First-principles data

compound & method & result \\
\hline
fcc Au(111) deposited on trigonal Ho2O2Se(0001) & r2SCAN+rVV10 & minimum distance across the interface d_min 2.46 angstrom; interfacial dipole 1.01 eV \\
hexagonal La(0001) deposited on cubic C(111) & r2SCAN+rVV10 & minimum distance across the interface d_min 2.32 angstrom \\
Fm-3m TiC(100) on P63cm YInO3(10-10) & r2SCAN+rVV10 & minimum distance across the interface d_min 1.99 angstrom; interfacial dipole 0.76 eV \\
cubic TaIr3(110) deposited on perovskite KMgH3(110) & r2SCAN+rVV10 & minimum distance across the interface d_min 1.79 angstrom; interfacial dipole 0.23 eV \\
tetragonal ZnSiAs2(100) deposited on tetragonal Si3Ge(110) [diamond structure (100)], lattice match 3 & r2SCAN+rVV10 & closest atomic contact across the interface 2.31 angstrom \\
hexagonal Pr(0001) deposited on orthorhombic AlTaO4(010) & r2SCAN+rVV10 & minimum distance across the interface d_min 2.40 angstrom; interfacial dipole 0.03 eV \\
Fd-3m Bi2Ir2O7(100) on P4/nmm CaHCl(001) & r2SCAN+rVV10 & minimum distance across the interface d_min 3.25 angstrom; interfacial dipole -0.21 eV \\
P63/mmc Dy(0001) on F-43m GaSb(110) & r2SCAN+rVV10 & minimum distance across the interface d_min 2.84 angstrom; interfacial dipole -0.87 eV \\